[r²SCAN+U shifted to the HSE06 gap] CsBaVF6 in Imma: direct optical absorption onset E_onset at 1 μm⁻¹ = 6.29 eV, calculated absorption edge offset above Eg = 2.46 eV, direct optical absorption onset E_onset at 10 μm⁻¹ = 7.44 eV, optical absorption coefficient for vertical transitions at a wavelength of 589 nm = 0.00 per μm, ideal solar conversion efficiency of a 0.5 micron thick PV cell without phonon-assisted absorption = 0.0 %
[r²SCAN shifted to the HSE06 gap] henmilite (Ca2Cu[B(OH)4]2(OH)4): direct optical absorption onset E_onset at 1 μm⁻¹ = 4.41 eV, calculated absorption edge offset above Eg = 0.01 eV, direct optical absorption onset E_onset at 10 μm⁻¹ = 6.21 eV, optical absorption coefficient for vertical transitions at a wavelength of 589 nm = 0.00 per μm, ideal solar conversion efficiency of a 0.5 micron thick PV cell without phonon-assisted absorption = 0.0 %
[r²SCAN shifted to the HSE06 gap] Li2ScAlS4 in Imma: direct optical absorption onset E_onset at 1 μm⁻¹ = 2.87 eV, calculated absorption edge offset above Eg = 0.12 eV, direct optical absorption onset E_onset at 10 μm⁻¹ = 3.56 eV, optical absorption coefficient for vertical transitions at a wavelength of 589 nm = 0.00 per μm, ideal solar conversion efficiency of a 0.5 micron thick PV cell without phonon-assisted absorption = 6.1 %
[r²SCAN shifted to the HSE06 gap] BaScIO6 in P312: direct optical absorption onset E_onset at 1 μm⁻¹ = 5.10 eV, calculated absorption edge offset above Eg = 0.73 eV, direct optical absorption onset E_onset at 10 μm⁻¹ = 5.52 eV, optical absorption coefficient for vertical transitions at a wavelength of 589 nm = 0.00 per μm, ideal solar conversion efficiency of a 0.5 micron thick PV cell without phonon-assisted absorption = 0.0 %
[r²SCAN shifted to the HSE06 gap with spin–orbit coupling] Ba2AtBrF2 in P4mm: direct optical absorption onset E_onset at 1 μm⁻¹ = 4.50 eV, calculated absorption edge offset above Eg = 0.26 eV, direct optical absorption onset E_onset at 10 μm⁻¹ = 5.27 eV, optical absorption coefficient for vertical transitions at a wavelength of 589 nm = 0.00 per μm, ideal solar conversion efficiency of a 0.5 micron thick PV cell without phonon-assisted absorption = 0.0 %
[r²SCAN shifted to the HSE06 gap] CuMgVO4 in Cmcm: direct optical absorption onset E_onset at 1 μm⁻¹ = 2.84 eV, calculated absorption edge offset above Eg = 0.20 eV, direct optical absorption onset E_onset at 10 μm⁻¹ = 2.88 eV, optical absorption coefficient for vertical transitions at a wavelength of 589 nm = 0.00 per μm, ideal solar conversion efficiency of a 0.5 micron thick PV cell without phonon-assisted absorption = 6.0 %
[r²SCAN shifted to the HSE06 gap] KCm(NH2)4 in C2/c: direct optical absorption onset E_onset at 1 μm⁻¹ = 3.95 eV, calculated absorption edge offset above Eg = 0.18 eV, direct optical absorption onset E_onset at 10 μm⁻¹ = 5.20 eV, optical absorption coefficient for vertical transitions at a wavelength of 589 nm = 0.00 per μm, ideal solar conversion efficiency of a 0.5 micron thick PV cell without phonon-assisted absorption = 0.1 %
[r²SCAN+rVV10 shifted to the HSE06 gap] Sr3CdBr8 in C222: direct optical absorption onset E_onset at 1 μm⁻¹ = 5.00 eV, calculated absorption edge offset above Eg = 0.21 eV, direct optical absorption onset E_onset at 10 μm⁻¹ = 5.32 eV, optical absorption coefficient for vertical transitions at a wavelength of 589 nm = 0.00 per μm, ideal solar conversion efficiency of a 0.5 micron thick PV cell without phonon-assisted absorption = 0.0 %